1. In3Ir2Y2 [C2/m, No. 12]: r2SCAN meta-GGA unscreened Drude plasma frequency ħω_p 3.86 eV, smallest principal value of unscreened ħω_p 3.37 eV, lowest plasmon excitation energy 12.81 eV, solar energy absorption of an opaque layer 46 %, visible light transmittance of a 10 nm film 31 %, spectral width of the hyperbolic regime 0.00 eV
2. ZrHfB4 [Pmmm, No. 47]: r2SCAN meta-GGA unscreened Drude plasma frequency ħω_p 4.65 eV, smallest principal value of unscreened ħω_p 4.52 eV, lowest plasmon excitation energy 21.46 eV, solar energy absorption of an opaque layer 45 %, visible light transmittance of a 10 nm film 22 %, spectral width of the hyperbolic regime 0.00 eV